DFT results

harmonic transition-state theory on rev-vdW-DF2 run on elementary step cyclo[CH(O)CHCHCHCH]* → cyclo[CCHCH(O)CHCH]* + H* on the Mo(321) surface (remark: this method missed its lab check on barriers) finished: log10 of the forward rate constant in s⁻¹ (200 °C) = 6.0, log10 of the forward rate constant in s⁻¹ (300 °C) = 7.3, log10 of the forward rate constant in s⁻¹ (400 °C) = 8.2, log10 of the backward rate constant in s⁻¹ (300 °C, per site at unit coverages) = 4.6
harmonic transition-state theory on RPBE//rev-vdW-DF2 run on the reaction BH3* + F* → BH2* + HF* on Ru(0001) finished: log10 of the forward rate constant in s⁻¹ (200 °C, per site at unit coverages) = 2.9, log10 of the forward rate constant in s⁻¹ (300 °C, per site at unit coverages) = 4.7, log10 of the forward rate constant in s⁻¹ (400 °C, per site at unit coverages) = 6.0, log10 of the backward rate constant in s⁻¹ (300 °C, per site at unit coverages) = 9.3
harmonic transition-state theory on RPBE//rev-vdW-DF2 run on elementary step BHOC(CF₃)(CHC(CF₃)(O))* → BOC(CF₃)(CHC(CF₃)(O))* + H* over the Rh(211) slab finished: log10 of the forward rate constant in s⁻¹ (200 °C) = 12.2, log10 of the forward rate constant in s⁻¹ (300 °C) = 12.4, log10 of the forward rate constant in s⁻¹ (400 °C) = 12.5, log10 of the backward rate constant in s⁻¹ (300 °C, per site at unit coverages) = 7.7
harmonic transition-state theory on optB88-vdW//rev-vdW-DF2 run on CH₃CCH* → CH₃CC* + H* on C49 TiSi₂(021) (Si-terminated, a < c < b setting) (remark: the same calculation in rev-vdW-DF2 missed its lab check on barriers) finished: log10 of the forward rate constant in s⁻¹ (200 °C) = 9.1, log10 of the forward rate constant in s⁻¹ (300 °C) = 9.9, log10 of the forward rate constant in s⁻¹ (400 °C) = 10.4, log10 of the backward rate constant in s⁻¹ (300 °C, per site at unit coverages) = 8.8, log10 of the reaction probability per collision from the gas (300 °C) = 0.0
harmonic transition-state theory on RPBE//rev-vdW-DF2 run on SiI₃OH* → SiI₂OH* + I* on the Si-terminated (101̄1) surface of hexagonal MoSi₂ (remark: the reactant is unbound in this method, so this means little) finished: log10 of the forward rate constant in s⁻¹ (200 °C) = 2.8, log10 of the forward rate constant in s⁻¹ (300 °C) = 4.5, log10 of the forward rate constant in s⁻¹ (400 °C) = 5.7
harmonic transition-state theory on RPBE//rev-vdW-DF2 run on CH₃C(C)O* → CH₃CO* + C* on Ni(111) finished: log10 of the forward rate constant in s⁻¹ (200 °C) = -1.2, log10 of the forward rate constant in s⁻¹ (300 °C) = 1.2, log10 of the forward rate constant in s⁻¹ (400 °C) = 2.9, log10 of the backward rate constant in s⁻¹ (300 °C, per site at unit coverages) = 7.6